Computed values

Crystal & Symmetry & Case & Theory & Remark & Highest-frequency Γ mode without LO–TO splitting [cm-1] \\
\hline
Hf2PbC & P63/mmc & -1.5% biaxial strain in the (0001) plane & r2SCAN & without LO-TO splitting & 600 \\
Sr4Mn4Sn3Ge & I4mm & - & MACE-MPA-0 (machine-learned potential) & not the ground state; without LO-TO splitting & 183 \\
CGeSi3 & #160 & - & PBEsol & without LO-TO splitting & 727 \\
titanium(II) oxide & #189 & +3% (0001) biaxial strain & PET-OMat-S (machine-learned potential) & without LO-TO splitting & 528 \\
Cs3RbAu2P2 & #6 & +3% (001) biaxial strain, out-of-plane dimension fixed & r2SCAN & without LO-TO splitting & 281 \\
TiWCN & Pmn21 & - & PBEsol & without LO-TO splitting & 737 \\
MgSbSe2I & C2/m & -1.6% uniaxial strain along [100] & r2SCAN & without LO-TO splitting & 259 \\
D022 TaNi3 & #139 & -3.6% (001) biaxial strain & HSE06 & without LO-TO splitting & 297 \\
Sn2Ge3S2Te3 & #8 & - & PET-MAD-S 1.6 (machine-learned potential) & without LO-TO splitting & 259 \\
ZrMo2SiC4 & P3m1 & - & r2SCAN & without LO-TO splitting & 765 \\
Ti2WNi & Fm-3m & +1.5% uniaxial strain along [001], other dimensions held & HSE06 & without LO-TO splitting & 280 \\
Pt3GeSi2 & #21 & - & PBEsol & without LO-TO splitting & 356 \\